alpha-quartz SiO2 (space group P3221), Al on Si's site next to As on Si's site, charge -1, spin 1/2, about C1 symmetry, nucleus: O with 1 As at 1.69 Å and 1 Al at 1.75 Å, 1.69 Å from the atom with the most spin by PBEsol on HSE06 geometries (remark: this charge is never the stable one) → isotropic ¹⁷O hyperfine constant A_iso -18.9 MHz, ¹⁷O axial hyperfine parameter b with A∥ = a + 2b -12.0 MHz, eQV_zz/h at the ¹⁷O nucleus -7.37 MHz, net spin within the atom's Voronoi cell 0.067 electrons
quartz-type germania, H at an interstitial site (Hᵢ), charge 0, spin 1/2, about C1 symmetry, nucleus: O with 2 Ge at 1.74 to 1.76 Å, 3.17 Å from the atom with the most spin by hybrid DFT (HSE06) (remark: this charge is never the stable one) → isotropic ¹⁷O hyperfine constant A_iso -20.5 MHz, ¹⁷O axial hyperfine parameter b with A∥ = a + 2b -1.04 MHz, eQV_zz/h at the ¹⁷O nucleus -7.74 MHz, nuclear quadrupole coupling asymmetry η 0.58, net spin within the atom's Voronoi cell 0.022 electrons, site-projected net spin of s character (PAW sphere) 0.002 electrons
4H-SiC (space group P63mc), As on Si's site next to O on C's site, 4H polytype, charge +2, spin 1/2, on the hexagonal site of C and the quasi-cubic site of Si, about Cs symmetry, nucleus: O with 3 Si at 1.84 to 1.85 Å, part of the defect, 2.56 Å from the atom with the most spin by r²SCAN on HSE06 geometries (remark: in a test radical the isotropic part was over 25% off the all-electron value) → isotropic ¹⁷O hyperfine constant A_iso -112 MHz, ¹⁷O axial hyperfine parameter b with A∥ = a + 2b -14.4 MHz
hafnon (hafnium orthosilicate), H at an interstitial site (Hᵢ), charge 0, spin 1/2, about C2 symmetry, nucleus: O with 1 Si at 1.64 Å and 2 Hf at 2.14 to 2.21 Å, 2.04 Å from the atom with the most spin, mean of 2 alike by r²SCAN on HSE06 geometries (remark: this charge is never the stable one; in a test radical the isotropic part was over 25% off the all-electron value) → isotropic ¹⁷O hyperfine constant A_iso -44.2 MHz, ¹⁷O axial hyperfine parameter b with A∥ = a + 2b -11.1 MHz
ZnO (zinc(II) oxide), Cu-vacancy pair (CuZn–VZn), charge -1, spin 1, about Cs symmetry, nucleus: O with 1 Cu at 1.93 Å and 3 Zn at 1.96 to 2.00 Å, 1.93 Å from the atom with the most spin by r²SCAN on HSE06 geometries (remark: in a test radical the isotropic part was over 25% off the all-electron value) → isotropic ¹⁷O hyperfine constant A_iso -10.4 MHz, ¹⁷O axial hyperfine parameter b with A∥ = a + 2b 4.49 MHz
monoclinic hafnia, Co at an interstitial site (Coᵢ), charge +3, spin 1, about Ci symmetry, nucleus: O with 3 Hf at 2.07 to 2.08 Å, 3.64 Å from the atom with the most spin, mean of 2 alike by DD-PBE0 on HSE06 geometries → isotropic ¹⁷O hyperfine constant A_iso -0.70 MHz, ¹⁷O axial hyperfine parameter b with A∥ = a + 2b -0.68 MHz, eQV_zz/h at the ¹⁷O nucleus -0.79 MHz, net spin within the atom's Voronoi cell 0.004 electrons
beta-gallium(III) oxide (space group #12), Cu at the Ga position (CuGa), charge -1, spin 1/2, on the Ga site with 6 O at a mean 2.00 Å, about C1 symmetry, nucleus: O with 2 Ga at 1.80 to 1.88 Å and 1 Cu at 2.08 Å, 2.08 Å from the atom with the most spin by PBEsol on HSE06 geometries → isotropic ¹⁷O hyperfine constant A_iso -9.13 MHz, ¹⁷O axial hyperfine parameter b with A∥ = a + 2b -5.91 MHz, eQV_zz/h at the ¹⁷O nucleus -4.45 MHz, net spin within the atom's Voronoi cell 0.032 electrons
alpha-aluminum oxide, Fe at an interstitial site (Feᵢ), charge +3, spin 1/2, about Ci symmetry, nucleus: O with 1 Fe at 1.89 Å and 4 Al at 1.90 to 2.14 Å, 1.89 Å from the atom with the most spin, mean of 2 alike by r²SCAN on HSE06 geometries (remark: in a test radical the isotropic part was over 25% off the all-electron value) → isotropic ¹⁷O hyperfine constant A_iso -1.91 MHz, ¹⁷O axial hyperfine parameter b with A∥ = a + 2b -2.77 MHz
ordered Hf₀.₅Zr₀.₅O₂ (space group #7), Mg at the Hf position (MgHf), polar orthorhombic phase, Hf and Zr in alternate (001) planes, charge -1, spin 1/2, about C1 symmetry, nucleus: O with 1 Hf at 2.06 Å and 2 Zr at 2.06 to 2.16 Å, 2.83 Å from the atom with the most spin by PBEsol on HSE06 geometries → isotropic ¹⁷O hyperfine constant A_iso -1.45 MHz, ¹⁷O axial hyperfine parameter b with A∥ = a + 2b -3.43 MHz, eQV_zz/h at the ¹⁷O nucleus -1.09 MHz, net spin within the atom's Voronoi cell 0.020 electrons
anatase (titania), N-H pair (N_O–Hᵢ), charge +1, spin 1/2, about Cs symmetry, nucleus: O with 3 Ti at 1.94 to 1.96 Å, 2.9 Å from the atom with the most spin, mean of 2 alike by PBEsol on HSE06 geometries (remark: this charge is never the stable one) → isotropic ¹⁷O hyperfine constant A_iso -4.54 MHz, ¹⁷O axial hyperfine parameter b with A∥ = a + 2b -6.08 MHz, eQV_zz/h at the ¹⁷O nucleus -0.95 MHz, net spin within the atom's Voronoi cell 0.038 electrons
rutile stannic oxide, Al at the Sn position (AlSn), charge 0, spin 1/2, about C2v symmetry, nucleus: O with 1 Al at 2.12 Å and 2 Sn at 2.21 Å, with the most spin by hybrid DFT (HSE06) → isotropic ¹⁷O hyperfine constant A_iso -51.7 MHz, ¹⁷O axial hyperfine parameter b with A∥ = a + 2b -128 MHz, eQV_zz/h at the ¹⁷O nucleus -12.8 MHz, nuclear quadrupole coupling asymmetry η 0.01, net spin within the atom's Voronoi cell 0.877 electrons, site-projected net spin of s character (PAW sphere) 0.013 electrons
zircon (ZrSiO₄), Si vacancy (VSi), charge -3, spin 1/2, about Cs symmetry, nucleus: O with 2 Zr at 1.91 to 1.98 Å, 2.62 Å from the atom with the most spin by DD-PBE0 on HSE06 geometries (remark: this charge is never the stable one) → isotropic ¹⁷O hyperfine constant A_iso -6.86 MHz, ¹⁷O axial hyperfine parameter b with A∥ = a + 2b -2.97 MHz, eQV_zz/h at the ¹⁷O nucleus 1.94 MHz, net spin within the atom's Voronoi cell 0.014 electrons
InGaZnO₄ (IGZO) (space group #10), Au at the Ga position (AuGa), Ga and Zn ordered in rows, charge +1, spin 1/2, about Cs symmetry, nucleus: O with 1 Ga at 1.85 Å, 1 Au at 1.99 Å and 1 Zn at 2.04 Å, 3.42 Å from the atom with the most spin, mean of 2 alike by r²SCAN on HSE06 geometries (remark: in a test radical the isotropic part was over 25% off the all-electron value) → isotropic ¹⁷O hyperfine constant A_iso -7.31 MHz, ¹⁷O axial hyperfine parameter b with A∥ = a + 2b -10.1 MHz
baddeleyite (zirconium dioxide), Sb at the Zr position (SbZr), charge 0, spin 1/2, about C1 symmetry, nucleus: O with 3 Zr at 2.15 to 2.23 Å and 1 Sb at 2.30 Å, 2.3 Å from the atom with the most spin by r²SCAN on HSE06 geometries (remark: this charge is never the stable one; in a test radical the isotropic part was over 25% off the all-electron value) → isotropic ¹⁷O hyperfine constant A_iso -95.8 MHz, ¹⁷O axial hyperfine parameter b with A∥ = a + 2b -19.1 MHz
sinoite (disilicon dinitride oxide), B-vacancy pair (BSi–VO), charge 0, spin 1/2, about C1 symmetry, nucleus: O with 2 Si at 1.62 Å, 3.78 Å from the atom with the most spin by DD-PBE0 on HSE06 geometries → isotropic ¹⁷O hyperfine constant A_iso -5.04 MHz, ¹⁷O axial hyperfine parameter b with A∥ = a + 2b -0.45 MHz, eQV_zz/h at the ¹⁷O nucleus -5.38 MHz, net spin within the atom's Voronoi cell 0.003 electrons